Calculated properties

monoclinic copper mercury gallium telluride (CuHg2GaTe4) [#8], at the lattice parameters of CuHg2InTe4 / DFT (PBEsol) / minimum optical phonon frequency ω_min at the Γ point (imaginary modes negative): 22.96 cm⁻¹
ZrTiS6 [Pm], +5.4% shear strain between [010] and [001] / PET-OMat-S+D3(BJ) (machine-learned potential) / minimum optical phonon frequency ω_min at the Γ point (imaginary modes negative): 72.63 cm⁻¹